Computed values

The etch step (*Ge)SiH2Cl + H2O(g) → *GeH + SiH2Cl(OH)(g) (H2O breaking the last Si-Ge back bond) on Ge(111), with one H on each top Ge atom (1.25 nm² cell) was studied in HSE06-D3(BJ)//r2SCAN+rVV10 (remark: r2SCAN+rVV10 missed its lab check on barriers), where its forward barrier from the adsorbed state equals 1.24 eV, its transition state energy E_TS referenced to the free reactants equals 1.06 eV, its ΔE‡_rev (adsorbed products → TS) equals 1.67 eV and its effective activation energy E_a,eff (largest rise from any state to any subsequent state, desorption included) equals 1.24 eV.
Within HSE06-D3(BJ)//r2SCAN+rVV10 with a ωB97M-V cluster correction, the reaction O-H* + SiMe2Cl2 → O-SiMe2Cl* + HCl (first ligand exchange) on (101) face of α-cristobalite (SiO₂) bearing 4.9 single silanols (≡Si–OH) per square nanometre (cell area 1.63 nm²) (remark: r2SCAN+rVV10 missed its lab check on barriers) is found to have a forward barrier from the adsorbed state of 0.91 eV, a transition state energy E_TS referenced to the non-interacting reactants of 0.29 eV, a ΔE‡_rev (adsorbed products → TS) of 0.99 eV and an overall ΔE‡ including the desorption step (greatest rise from any state to any that follows it) of 0.91 eV.
Within ωB97M-V//r2SCAN+rVV10, the ligand transfer O* + TiF4 → O-TiF3* + F*, which hands F to a top Al atom (originally bonded to 3 O) on amorphous Al₂O₃ with an unpassivated surface (1.11 nm² supercell) (remark: not checked against measurements; a higher saddle may lie on the way; one patch of a glass that a learned potential made) is found to have an activation energy E_a, referenced to the adsorbed state of 0.45 eV and an apparent activation barrier relative to the separated reactants of -2.17 eV.
The etch step (*Si)2(*SiH)SiI + I2(g) → (*Si)(*SiH)SiI2 + *SiI (I2 breaking the Si-Si back bond) on hydrogen-passivated Si(100)-2×1 surface with one hydrogen atom on each dimer atom (cell area 1.18 nm²) was studied in HSE06-D3(BJ)//r2SCAN+rVV10 with a ωB97M-V cluster correction (remark: r2SCAN+rVV10 missed its lab check on barriers; a lower path may exist), where its forward barrier from the adsorbed state equals 1.68 eV, its transition state energy E_TS referenced to the free reactants equals 1.23 eV, its back-reaction barrier equals 0.95 eV and its effective barrier (largest energy rise from an earlier to a later state along the pathway) equals 1.68 eV.
The etch step (*N)2(*NH)Si(NH2) + HF(g) + NH3(g) → (*N)2SiF(NH2)···*NH2 + NH3(g) (HF adding across the Si-N back bond (to *NH), with NH3 as the proton's relay) on amorphous Si₃N₄ with NH₂ and NH surface densities of 4.3 and 4.3 nm⁻² (at the Si coordinated before reaction to four N (1.71, 1.71, 1.81, 1.85 Å), 1.16 nm² cell) was studied in HSE06-D3(BJ)//r2SCAN+rVV10 (remark: r2SCAN+rVV10 missed its lab check on barriers; a higher saddle may lie on the way; a lower path may exist; its edge-sharing tetrahedra may be unusually reactive; one patch of a glass that a learned potential made; one site of one small amorphous model; other bonds change too; the saddle covers only a later part of the step; the surface is metastable, as it has a lower form), where its forward barrier from the adsorbed state equals 0.96 eV and its transition state energy E_TS referenced to the free reactants equals -0.56 eV.
Within RPBE//r2SCAN+rVV10, the reaction CH3* + H* → CH4(g) (recombinative desorption) at two bonded surface atoms (Ga-CH3 and As-H) on otherwise clean GaAs(110) under +3.0% in-plane strain (1.44 nm² supercell) (remark: r2SCAN+rVV10 missed its lab check on barriers; a higher saddle may lie on the way) is found to have an activation energy of 1.53 eV and a ΔE‡_rev (adsorbed products) of 2.01 eV.